Calculations on solid Tl(acac) (molecular crystal, space group Iba2, 4 formula units per primitive cell) with rev-vdW-DF2 yield an average length of the Tl–O bonds of 2.548 Å, a closest intermolecular C···H contact of 2.59 Å, a smallest intermolecular H–H separation of 2.20 Å, a smallest intermolecular C–C separation of 3.43 Å and a smallest intermolecular Tl–Tl separation of 3.77 Å.